Simulation summary

At the r²SCAN level, Ca on Hf's site next to In on Hf's site in monoclinic HfO2 [P21/c] (remark: the host may rearrange around Ca_Hf–In_Hf(0); the host may rearrange around Ca_Hf(0)) shows a binding energy (Ca_Hf^{0} + In_Hf^{0} → (Ca_Hf–In_Hf)^{0}, positive if bound) of 0.73 eV.
At the r2SCAN with HSE06 band edges level, the oxygen self-interstitial (O_i) in YSc3O6 [Ia-3, #206] shows a (1+/2+) thermodynamic transition level above the valence band edge of 0.37 eV, a (1+/2+) thermodynamic transition level below the conduction band edge of 5.04 eV, a (0/1+) thermodynamic transition level above the valence band edge of 0.91 eV, a (0/1+) thermodynamic transition level below the conduction band edge of 4.50 eV, a (2-/0) thermodynamic transition level above the valence band edge of 1.82 eV and a (2-/0) thermodynamic transition level below the conduction band edge of 3.59 eV.
According to r2SCAN+rVV10 with HSE06 band edges, a hydrogen interstitial defect (H_i) in lithium hexachloroniobate (LiNbCl6) [R-3, #148] (remark: further charges may be stable; The perfect crystal gains by a distortion that a defect or a carrier set off in another calculation, so it is probably unstable at 0 K, and these numbers are for the undistorted form) has a zero-phonon line (ZPL) for hole capture at q = 0 of 2.39 eV, a structural relaxation energy after a defect of charge 0 captures a hole of 0.60 eV, an average phonon energy ⟨ħω⟩ for hole trapping at a defect of charge 0 of 51 meV, a lower bound on the HR factor for hole capture at charge 0 of 11.9, a classical barrier for nonradiative hole capture in charge state 0 of 1.33 eV and a photoluminescence peak energy for radiative recombination of a valence-band hole with the defect in charge state 0 of 1.79 eV.
According to r2SCAN+rVV10 with HSE06 band edges, O on Sb's site in GaAl4Sb5 [Imm2] (site 4d at 0 0.1 0.75) (remark: further charges may be stable) has a (1-/1+) thermodynamic transition level above the valence band edge of 0.49 eV and a (1-/1+) thermodynamic transition level below the conduction band edge of 1.11 eV.